According to r2SCAN with semicore states, an O atom (bonded to 3 Ga at 1.83 to 1.93 Å) in amorphous In-Ga-Zn-O (In:Ga:Zn = 1:4:1) (quenched, defect-free, sample ID 7) (remark: such values missed their lab check; a learned potential made the glass) has a ¹⁷O C_Q of 6.12 MHz.

At the HSE06 on r2SCAN geometries level, an O atom (bonded to 1 In and 2 Ga; 3.59 Å from the defect) at an O vacancy (charge +2; the missing O was bonded to 1 In, 1 Ga and 1 Zn; nearest metals Zn at 2.4 Å, Ga at 2.8 Å, In at 2.9 Å, Ga at 3.1 Å and Ga at 3.2 Å) in amorphous In-Ga-Zn oxide (In:Ga:Zn = 1:2:1) (remark: such values missed their lab check; a learned potential made the glass; the sign means little, as η is near 1) shows a ¹⁷O C_Q of -3.99 MHz.

At the r2SCAN with semicore states level, an O atom (bonded to 3 In at 2.07 to 2.25 Å) in amorphous In-Ga-Zn-O (In:Ga:Zn = 4:1:1) (quenched, defect-free, sample ID 6) (remark: such values missed their lab check; a learned potential made the glass; the sign means little, as η is near 1) shows a ¹⁷O C_Q of 3.03 MHz.

At the LAK on r2SCAN geometries level, an O atom (bonded to 4 Zn; 2.62 Å from the defect) at interstitial H (charge -1; as H on metal; nearest metals Zn at 1.7 Å, Zn at 1.8 Å, Zn at 2.3 Å, Zn at 2.4 Å and Zn at 2.7 Å) in Ga-Zn-O in the amorphous phase (Ga:Zn at. ratio 1:1) (remark: such values missed their lab check; a learned potential made the glass; usually not the lowest form at this charge; includes a lasting rearrangement of the glass) shows a ¹⁷O C_Q of -1.18 MHz.

According to r2SCAN, an O atom (bonded to 2 Ga; 2.94 Å from the defect) at an O vacancy (charge 0; the missing O was bonded to 1 In and 2 Ga; nearest metals Ga at 1.3 Å, Ga at 1.4 Å, In at 2.6 Å, Ga at 3.3 Å and In at 3.7 Å) in amorphous In-Ga oxide (In:Ga = 1:5) (remark: such values missed their lab check; a learned potential made the glass) has a ¹⁷O C_Q of -7.06 MHz and an EFG tensor asymmetry of 0.12.

At the r2SCAN with semicore states level, an O atom (bonded to 1 In and 3 Zn at 1.95 to 2.28 Å) (the higher in coupling of 2 such) in In-Zn-O in the amorphous phase (In:Zn at. ratio 1:3) (quenched, defect-free, sample ID 5) (remark: such values missed their lab check; a learned potential made the glass) shows a ¹⁷O C_Q of 3.02 MHz.

At the LAK on r2SCAN geometries level, an O atom (bonded to 2 In and 2 Zn; 3.76 Å from the defect) at an O vacancy with one H 3.2 Å away (charge -1; as H on metal; the missing O was bonded to 1 In, 1 Ga and 2 Zn; the metals nearest to the vacant site are Ga at 1.5 Å, In at 1.9 Å, Zn at 2.2 Å, In at 3.0 Å and In at 3.6 Å) in amorphous In-Ga-Zn oxide (In:Ga:Zn = 2:1:2) (remark: such values missed their lab check; a learned potential made the glass; metals trap two of the electrons, and in HSE06 such forms are almost never as stable as charge +1) shows a ¹⁷O C_Q of -1.77 MHz.

According to HSE06 on r2SCAN geometries, an O atom (neighbours Zn at 1.88 Å (which has 4 O), In at 2.03 Å (5 O), In at 2.16 Å (5 O); 3.18 Å from the defect) at an O vacancy with one H 3.4 Å away (charge -1; as H on metal; the missing O was bonded to 3 In and 1 Zn; the metals nearest to the vacant site are Zn at 1.6 Å, In at 1.9 Å, In at 1.9 Å, In at 2.8 Å and In at 3.4 Å) in In-Zn-O in the amorphous phase (In:Zn at. ratio 1:1) (remark: such values missed their lab check; a learned potential made the glass; it may ionize in a larger cell; metals trap two of the electrons, and in HSE06 such forms are almost never as stable as charge +1) has a ¹⁷O C_Q of 4.97 MHz and an EFG tensor asymmetry of 0.33.

According to HSE06 on r2SCAN geometries, an O atom (bonded to 1 In and 3 Zn; 3.37 Å from the defect) at interstitial H (charge -1; as a hydroxyl; nearest metals Zn at 2.5 Å, Zn at 2.5 Å, Zn at 2.5 Å, Zn at 2.6 Å and Zn at 3.1 Å) in amorphous In-Zn oxide (In:Zn = 1:5) (remark: such values missed their lab check; a learned potential made the glass; it may ionize in a larger cell; metals trap two of the electrons, and in HSE06 such forms are almost never as stable as charge +1) has a ¹⁷O C_Q of -2.70 MHz.

According to HSE06 on r2SCAN geometries, an O atom (bonded to 4 Zn; 3.17 Å from the defect) at interstitial H (charge +1; as a hydroxyl; nearest metals Zn at 2.5 Å, Zn at 2.6 Å, Zn at 2.6 Å, Zn at 2.7 Å and Zn at 2.9 Å) in amorphous In-Zn oxide (In:Zn = 1:2) (remark: such values missed their lab check; a learned potential made the glass) has a ¹⁷O C_Q of 2.09 MHz.

At the r2SCAN level, an O atom (bonded to 3 Ga and 1 Zn; 2.65 Å from the defect) at an O vacancy holding two H (charge +2; as one H on metal and a hydroxyl; the missing O was bonded to 1 Ga and 3 Zn; nearest metals Zn at 1.8 Å, Zn at 1.9 Å, Ga at 2.2 Å, Zn at 2.9 Å and Ga at 3.3 Å) in amorphous In-Ga-Zn-O (In:Ga:Zn = 1:3:2) (remark: such values missed their lab check; a learned potential made the glass) shows a ¹⁷O C_Q of 2.52 MHz and an EFG tensor asymmetry of 0.57.

At the r2SCAN level, an O atom (bonded to 3 Zn; 2.06 Å from the defect) at interstitial H (charge -1; as a hydroxyl; nearest metals Zn at 2.4 Å, Zn at 2.4 Å, Zn at 2.7 Å, Zn at 2.9 Å and Ga at 3.3 Å) in Ga-Zn-O in the amorphous phase (Ga:Zn at. ratio 1:2) (remark: such values missed their lab check; a learned potential made the glass; metals trap two of the electrons, and in HSE06 such forms are almost never as stable as charge +1; includes a lasting rearrangement of the glass) shows a ¹⁷O C_Q of 3.49 MHz and an EFG tensor asymmetry of 0.30.